Simulation summary

Compound  System  Functional  Remark  Result
bare TiN(100)  reaction MoO2Cl2 → MoO2Cl* + Cl* at a full inhibitor layer of iodoethane (bound by EtI → C2H5* + I*; 1.7 per nm²), less one molecule per cell,, 1.78 nm² cell, gas at 10 Pa  transition-state theory on rev-vdW-DF2//r2SCAN+rVV10  not checked against measurements; an unconfirmed saddle; its electronic state is in doubt; the product can fall back, so it assumes a further step that takes 1 s; with estimated vibrations  log10 of the net rate per site in s⁻¹ at 250 °C, ignoring competing reactions -9.0; log10 of the net rate per site in s⁻¹ at 400 °C, ignoring competing reactions -6.7; log10 of the net rate per site in s⁻¹ at 550 °C, ignoring competing reactions -5.3
amorphous Si2N2O (1.7 NH2/nm², 3.4 OH/nm², 3.4 NH/nm²)  bis(ethylcyclopentadienyl)ruthenium adsorbed on a full inhibitor layer of (dimethylamino)trimethylsilane (bound by SiMe3(NMe2) + H* → SiC3H9* + C2H7N; 2.5 per nm²), supercell area of 1.18 nm²  optB88-vdW//r2SCAN+rVV10  not checked against measurements; one patch of a glass that a learned potential made; the slab has a lower form  adsorption energy of the intact molecule, negative when bound -0.88 eV
hydroxylated (0001) surface of wurtzite ZnO with 5.6 bridging OH groups per nm²  reaction O-H* + RuCp2 → O-Ru(C5H5)* + CpH (RuCp2 = bis(cyclopentadienyl)ruthenium), supercell area of 1.08 nm²  HSE06-D3(BJ)//r2SCAN+rVV10  not checked against measurements; the polar slab has an unscreened field  energy change of reaction from isolated reactants to adsorbed products 0.75 eV; reaction energy between isolated reactants and isolated products 1.56 eV; energy required to desorb the gaseous product 0.81 eV
amorphous Ta2O5 with 4.7 OH per nm² after RuCpEt(CO)2 chemisorption by O-H* + RuCpEt(CO)2 → O-Ru(C5H5)(CO)2* + C2H6  reaction Ru(C5H5)(CO)2* + H2 → RuH(CO)2* + CpH, supercell area of 1.27 nm²  optB88-vdW//r2SCAN+rVV10  not checked against measurements; one patch of a glass that a learned potential made; other bonds change too; the gaseous product is hardly bound there; the slab has a lower form  energy change of reaction from isolated reactants to adsorbed products 1.19 eV
OH/H2O-terminated GaN(0001), with OH on 3/4 and H2O on 1/4 of the topmost Ga atoms  reaction O-H* + Ru(EtCp)2 → O-Ru(EtCp)* + EtCpH (Ru(EtCp)2 = bis(ethylcyclopentadienyl)ruthenium), supercell area of 1.05 nm²  optB88-vdW//r2SCAN+rVV10  r2SCAN+rVV10 missed its lab check on barriers; a lower path may exist; the polar slab has an unscreened field; the slab has a lower form  activation barrier from the adsorbed state 2.27 eV; TS energy relative to separated reactants 1.27 eV
clean Co(0001) surface  reaction Ru(EtCp)2 → Ru(EtCp)* + EtCp* (Ru(EtCp)2 = bis(ethylcyclopentadienyl)ruthenium) at a full inhibitor layer of butylphosphonic acid (bound by BuPO3H2 → PC4H10O3* + ½ H2; 5.4 per nm²), less one molecule per cell,, 10 Pa gas pressure, 1.47 nm² cell  transition-state theory on rev-vdW-DF2//r2SCAN+rVV10  not checked against measurements; a surface atom is drawn up, over an unknown barrier; from a constrained structure, not a true saddle; with estimated vibrations  log10 of the first-order rate constant for reaction of the adsorbed species, in s⁻¹, at 250 °C -39.7
amorphous Si3N4 with 4.3 NH2 and 4.3 NH per nm², carrying the product of N-H* + CoCp2 → N-Co(C5H5)* + CpH  reaction Co(C5H5)* + H2 → CoH(C5H5)* + H* (with that H on an atom that held the fragment), supercell area of 1.16 nm²  optB88-vdW//r2SCAN+rVV10  not checked against measurements; a bond of the adsorbed molecule is much longer than in the gas; includes a rearrangement of the surface; its edge-sharing tetrahedra may be unusually reactive; one patch of a glass that a learned potential made; the precursor's own reaction is doubtful; the reference surface relaxed to a lower form; the slab has a lower form  activation barrier from the adsorbed state 0.81 eV
amorphous Al2O3 (7.2 OH per nm²) that has undergone O-H* + MoO2Br2 → O-MoO2Br* + HBr  reaction MoO2Br* + H2 → MoHOBr(OH)*, supercell area of 1.11 nm²  r2SCAN+rVV10  one patch of a glass that a learned potential made; the slab has a lower form  Bader partial charge on the reacting Mo atom in the transition-state structure 2.52 e; Bader partial charge on the reacting O atom in the transition-state structure -0.99 e
amorphous HfO2 with 6.7 OH/nm²  reaction O-H* + HfCl4 → O-HfCl3* + HCl at a full inhibitor layer of benzotriazole (bound by benzotriazole + OH* → C6H4N3* + H2O; 4.2 per nm²), less one molecule per cell,, 10 Pa gas pressure, 1.19 nm² cell  transition-state theory on r2SCAN+rVV10  not checked against measurements; an unconfirmed saddle; one patch of a glass that a learned potential made; with estimated vibrations  log10 of the net rate per site in s⁻¹ at 150 °C, ignoring competing reactions -0.8; log10 of the net rate per site in s⁻¹ at 250 °C, ignoring competing reactions -1.0; log10 of the net rate per site in s⁻¹ at 350 °C, ignoring competing reactions -1.1
Mo native oxide, modeled as a-MoO3 with 4.1 OH/nm²  reaction Hf(NMe2)4 → Hf(NMe2)3* + NMe2* (Hf(NMe2)4 = tetrakis(dimethylamido)hafnium) at a full inhibitor layer of bis(dimethylamino)dimethylsilane (bound by SiMe2(NMe2)2 + H* → SiC4H12N* + C2H7N; 2.0 per nm²), less one molecule per cell,, 10 Pa gas pressure, 1.46 nm² cell  transition-state theory on HSE06-D3(BJ)//r2SCAN+rVV10  not checked against measurements; from a constrained structure, not a true saddle; in the adsorbed product the ligand only bridges to the surface; its electronic state is in doubt; no saddle was found; one patch of a glass that a learned potential made; the product can fall back, so it assumes a further step that takes 1 s; with estimated vibrations  log10 of the net rate per site in s⁻¹ at 150 °C, ignoring competing reactions -7.5; log10 of the net rate per site in s⁻¹ at 250 °C, ignoring competing reactions -6.0; log10 of the net rate per site in s⁻¹ at 350 °C, ignoring competing reactions -6.5
bare Ru(0001) versus α-cristobalite SiO2(101) with 4.9 single silanols per nm²  initial uptake of tricarbonyl(trimethylenemethane)ruthenium with no inhibitor, precursor at 10 Pa  transition-state theory on optB88-vdW//r2SCAN+rVV10 (no better than guessing on published processes)  r2SCAN+rVV10 missed its lab check on sticking probabilities; first steps on ideal surfaces, not a film's selectivity; this approach missed its lab check on selectivity; uptake on Ru(0001) may be too high; uptake on hydroxylated cristobalite may be too low  log10 of the adsorption rate ratio Ru(0001)/hydroxylated cristobalite at 150 °C 10.2
amorphous SiO2 with 4.1 OH/nm²  reaction O-H* + TiI4 → O-TiI3* + HI at a full inhibitor layer of (dimethylamino)trimethylsilane (bound by SiMe3(NMe2) + H* → SiC3H9* + C2H7N; 2.8 per nm²), supercell area of 1.45 nm²  ωB97M-V//r2SCAN+rVV10  not checked against measurements; one patch of a glass that a learned potential made; the slab has a lower form  TS energy relative to separated reactants 1.71 eV; activation barrier from the adsorbed state 2.27 eV; ΔETS, inhibited minus uninhibited surface, each at its best site 2.01 eV; energy change of reaction from isolated reactants to adsorbed products 0.96 eV; reaction energy between isolated reactants and isolated products 1.07 eV